First-principles data

BaZn2(AsO4)2 in No. 14, zinc on the barium site | r2SCAN with HSE06 band edges | Ec − ε(0/-1) 0.41 eV